First-principles data

Calculations on Sr2Ca2SiGe (Imma) (+1.5% biaxial strain in the (001) plane) with r2SCAN meta-GGA yield a hole mass (harmonic mean over directions) of 0.489 m_e, an energy relative to the unstrained cell of 1.918 meV/atom and a mean in-plane stress, positive in tension of 0.689 GPa.

With mBJ, we obtain for Ti2SrPbO6 (P4/mmm, #123) (P = 4 GPa) (remark: doubtful) a hole mass (harmonic mean over directions) of 0.949 m_e.

Calculations on ordered Ga0.2Al0.8As (I-4m2, #119) with SCAN yield a hole mass (harmonic mean over directions) of 0.232 m_e.

With DFT-LDA, we obtain for an isolated sheet of indium(III) iodide a hole mass (harmonic mean over directions) of 0.549 m_e.

With r²SCAN+D3(BJ), we obtain for arsenic monoselenide (P21/c, #14) a hole mass (harmonic mean over directions) of 0.807 m_e.

Calculations on Pb4H6Cl10Si4 (P-1, #2) with rVV10 (remark: doubtful) yield a hole mass (harmonic mean over directions) of 4.520 m_e.

With MGGAC, we obtain for double perovskite NbScBa2O6 (Fm-3m, #225) (remark: doubtful) a hole mass (harmonic mean over directions) of 1.388 m_e.

Calculations on ordered Mg0.5Cd0.5S0.75Se0.25 (R3m, #160) with DFT (PBEsol) yield a hole mass (harmonic mean over directions) of 0.409 m_e.

With rSCAN, we obtain for SbAlO3 (R3m, #160) a hole mass (harmonic mean over directions) of 1.296 m_e and a median energy of the optical transitions of 7.391 eV.

Calculations on Al2HfF8 (C2/m, #12) (at the lattice parameters of HfGa2F8) with DFT-LDA yield a hole mass (harmonic mean over directions) of 1.666 m_e.

With LMBJ, we obtain for ordered ZnS0.25Se0.75 (Amm2, #38) (ε_[010] = -0.5%, uniaxial) a hole mass (harmonic mean over directions) of 0.432 m_e.

Calculations on Sn2CaTe3 (Immm, #71) with TASK yield a hole mass (harmonic mean over directions) of 0.133 m_e.

Calculations on InCd2LiSe4 (I-42m, #121) with DFT (PBEsol) yield a hole mass (harmonic mean over directions) of 0.303 m_e, a shear modulus (Hill average) of 14.08 GPa, a Young's modulus (Hill average) of 37.88 GPa, an elastic constant C11 of 50.75 GPa and an elastic constant C12 of 34.48 GPa.

With rSCAN, we obtain for Bi2PdSrO6 (R3, #146) a hole mass (harmonic mean over directions) of 5.077 m_e.

Calculations on NiLaBaPO6 (Cm, #8) with DFT (PBEsol) (remark: doubtful) yield a hole mass (harmonic mean over directions) of 3.194 m_e.

Calculations on C20H14N4 (P-1) (at 3 GPa) with rVV10 yield a hole mass (harmonic mean over directions) of 1.570 m_e.

Calculations on Ga3Se2S (P3m1, #156) ((0001)-plane biaxial strain: +1.5%, cell clamped out of plane) with MS2 yield a hole mass (harmonic mean over directions) of 0.456 m_e.

With DFT (PBEsol), we obtain for ordered Cs0.5K0.5InO (Cm, #8) a hole mass (harmonic mean over directions) of 1.144 m_e.

Calculations on GePtO4 (I41md, #109) with SCAN yield a hole mass (harmonic mean over directions) of 1.803 m_e.

Calculations on ordered Mg0.25Hg0.5Zn0.25S (R3m, #160) with DFT (PBEsol) yield a hole mass (harmonic mean over directions) of 0.209 m_e, a shear modulus (Hill average) of 18.46 GPa, a Young's modulus (Hill average) of 50.41 GPa, an elastic constant C11 of 91.08 GPa and an elastic constant C12 of 48.70 GPa.

With DFT (PBEsol), we obtain for MgSc2SiSe6 (R-3) a hole mass (harmonic mean over directions) of 0.189 m_e, a shear modulus (Hill average) of 26.51 GPa, a Young's modulus (Hill average) of 67.37 GPa, an elastic constant C11 of 77.13 GPa and an elastic constant C12 of 25.69 GPa.

Calculations on AlGaZnSe3Te (P1, #1) with r2SCAN meta-GGA yield a hole mass (harmonic mean over directions) of 0.367 m_e.

With LAK, we obtain for V2Mg3Se8 (R-3m, #166) a hole mass (harmonic mean over directions) of 0.479 m_e.

Calculations on CuLaSeSO8 (P3m1, #156) with r2SCAN meta-GGA (remark: doubtful) yield a hole mass (harmonic mean over directions) of 3.904 m_e.

With TM, we obtain for HfTl2MgTe4 (P4/nbm, #125) (remark: doubtful) a hole mass (harmonic mean over directions) of 0.600 m_e.

Calculations on CdCuNaS2 (P3m1, #156) (P = 6 GPa) with DFT-LDA (remark: doubtful: the gap is so narrow that the bands may be inverted) yield a hole mass (harmonic mean over directions) of 0.232 m_e.

With HSE06 hybrid DFT, we obtain for ordered Rb0.5K0.5CO (Cmcm, #63) (ε_[010] = -1.5%, uniaxial) (remark: doubtful) a hole mass (harmonic mean over directions) of 2.554 m_e.

Calculations on FeCuBr2I2 (P1, #1) ((001) plane strained biaxially by -1%) with r2SCAN meta-GGA (remark: doubtful) yield a hole mass (harmonic mean over directions) of 1.725 m_e.

With WC, we obtain for ScSiIO6 (P312, #149) a hole mass (harmonic mean over directions) of 0.814 m_e.

With r2SCAN meta-GGA, we obtain for Mg2SeS (Pmc21) a hole mass (harmonic mean over directions) of 1.034 m_e and a median energy of the optical transitions of 7.234 eV.

Calculations on cristobalite-type germania (P41212, #92) (+3.6% shear, axes [100] and [001]) with DFT (PBEsol) yield a hole mass (harmonic mean over directions) of 2.711 m_e, an energy relative to the unstrained cell of 2.621 meV/atom and a shear stress of 1.569 GPa.

With r2SCAN meta-GGA, we obtain for NaClF6 (R-3, #148) a hole mass (harmonic mean over directions) of 1.821 m_e and a median energy of the optical transitions of 6.083 eV.